Simulation summary

We ran N12 on a neutral Nb vacancy (next to 7 Mn, 6 Nb and 1 Ru) in Nb6Mn5Ru (Immm) (24-atom cell, from the pure elements) (remark: doubtful: it includes the strain energy of another functional's geometry) and found that its defect formation enthalpy ΔHf is 3.82 eV.